## ScTi4Fe5 [P4/mmm]
r²SCAN results
colour CIELAB (L*): 81
colour CIELAB (a*): 2
colour CIELAB (b*): -1
colour CIELAB (C*): 2